Calculated properties

HSE06 hybrid DFT run on Ba2SrFeSn2O9 in P3m1 finished: E_form = -2.12 eV/atom
PET-OMat-S (machine-learned potential) run on TiTe4 in P4/mcc finished: E_form = -0.43 eV/atom